Simulation summary

Crystal & System & Method & Remark & Result \\
\hline
amorphous InGaZnO4 (cooled at 3 K/ps) & In atom (neighbours O at 2.08, 2.12, 2.22 and 2.55 Å; H at 1.73 Å; nearest metal Zn at 3.09 Å; 1.73 Å from the defect) at an O vacancy holding two H (charge 0; as two H on metals; the missing O was bonded to 1 In, 1 Ga and 1 Zn; nearest metals Zn at 2.1 Å, In at 2.1 Å, Zn at 2.7 Å, Ga at 3.0 Å and Ga at 3.1 Å) & r²SCAN & not checked against measurements; a learned potential made the glass; with the core hole its sign may differ & initial-state indium 1s core-electron binding energy minus its mean value in the film without defects 0.14 eV; defect-induced initial-state shift in the In 1s binding energy of the same atom -0.29 eV \\
OH-terminated α-cristobalite SiO$_2$(101) with 4.9 single Si-OH groups per nm² & band of the antisymmetric deformation of CH3 bonded to C (4 modes per cell) at the reacting site after the step O-H* + Hf(MeCp)2Me(OMe) → O-Hf(MeCp)2(OMe)* + CH4, supercell cross-section 1.6 nm² & GGA-PBEsol & not checked against measurements; the product may have lower forms; rough, from few k-points & infrared intensity per cell, sum of the two in-plane polarizations 13 km/mol \\